{"compound": "trigonal ZrNb3C2N2", "space_group": "P3m1", "method": "WC", "near-Fermi-level density of states (DOS, window half-width ≈ 0.2 eV) [states/eV per atom]": 0.625}
{"compound": "zincblende Si0.5Ge0.5", "space_group": "F-43m", "system": "+1.2% uniaxial strain along [001]", "method": "GFN1-xTB (tight binding)", "atomic volume [Å3/atom]": 23.2}
{"compound": "SrPbCdO2Cl2", "space_group": "Cm", "method": "DD-r2SCANH", "calculated energy gap [eV]": 5.03}
{"compound": "In2GaAl3P6", "space_group": "P-4m2", "method": "AK13", "calculated energy gap [eV]": 2.50}
{"compound": "orthorhombic ordered FrAuSe0.75S0.25", "space_group": "Imm2", "method": "HSE06", "calculated energy gap [eV]": 2.48}
{"compound": "rhombohedral Ca3Sb2S4Te2", "space_group": "R-3m", "system": "-0.75% biaxial strain in the (0001) plane", "method": "HSE06+D3(BJ)", "calculated direct gap E_g,dir [eV]": 1.477, "energy relative to the unstrained structure [meV/atom]": 0.948, "average of the two in-plane principal stresses (tension taken as positive) [GPa]": -0.825}
{"compound": "L12 Ni3Pd", "space_group": "Pm-3m", "method": "PET-OMat-S (machine-learned potential)", "lowest optical-branch frequency at the BZ center (negative for an imaginary mode) [1/cm]": 164.1}
{"compound": "hexagonal TiNiGa", "space_group": "P-62m", "method": "MACE-MPA-0 (machine-learned potential)", "remark": "without LO-TO splitting", "top zone-centre optical mode [1/cm]": 242}
{"compound": "rhombohedral CdHfN2", "space_group": "R-3m", "system": "-1.6% biaxial strain in the (0001) plane", "method": "r2SCAN", "energy relative to the unstrained structure [meV/atom]": 9.511, "average of the two in-plane principal stresses (tension taken as positive) [GPa]": -7.679}
{"compound": "tetragonal Cd4PbS5", "space_group": "I4/mmm", "method": "r2SCAN", "atomic volume [Å3/atom]": 21.6}
{"compound": "cubic ordered KBaAs0.75P0.25", "space_group": "P-43m", "method": "MACE-MPA-0 (machine-learned potential)", "atomic volume [Å3/atom]": 38.9}
{"compound": "orthorhombic Ca4OS3", "space_group": "Pmn2_1", "system": "+2.4% shear strain between [100] and [010]", "method": "HSE06", "mean distance to the closest neighbouring atom [angstrom]": 2.437, "shortest bond length from O to its first coordination sphere [angstrom]": 2.270, "longest O–neighbour distance in the first coordination sphere [angstrom]": 2.340}
{"compound": "orthorhombic IrRu", "space_group": "Pmmn", "method": "AM05", "atomic volume [Å3/atom]": 13.6}
{"compound": "orthorhombic ordered Cs0.5Na0.5MgSb0.5As0.5", "space_group": "Imm2", "method": "r2SCAN+rVV10", "remark": "doubtful: it includes the strain energy of another functional's geometry", "ΔE_f [eV/atom]": -0.71}
{"compound": "monoclinic ordered Ga0.5Al0.5As0.75Sb0.25", "space_group": "C2", "method": "PET-OMAD-S+D3(BJ) (machine-learned potential)", "atomic volume [Å3/atom]": 23.5}
{"compound": "orthorhombic ordered In0.25Al0.75P0.5As0.5", "space_group": "Pmm2", "method": "PBEsol", "atomic volume [Å3/atom]": 22.8}